Simulation summary

GFN1-xTB (tight binding) gives ZrS2 in I41/amd an energy relative to the P42/nmc structure of -16.47 meV/atom.
PW91 gives cubic Se₂Zr in No. 225 (remark: doubtful: it includes the strain energy of another functional's geometry) an energy relative to the P42/nmc structure of 60.01 meV/atom.